With r²SCAN, we obtain for La2MgPt3Si4 [#115] a minimum platinum–silicon bond distance d_min of 2.44 Å, a minimum magnesium–silicon bond distance d_min of 2.61 Å and a minimum lanthanum–silicon bond distance d_min of 3.24 Å.
With r²SCAN+rVV10 shifted to the HSE06 gap, we obtain for TaMoS4 [#6] a refractive index along c* at a wavelength of 589 nm of 2.51, a refractive index for 589 nm light polarised parallel to the a-axis of 3.05 and a refractive index at 589 nm for light polarized along b of 3.36.
With HSE06, we obtain for Ba2LaCu2VO8 [#123] a calculated band gap of 0.46 eV.
Calculations on La2MnAu3Ge4 [#115] with r²SCAN yield a cell volume per atom of 20.8 Å3/atom.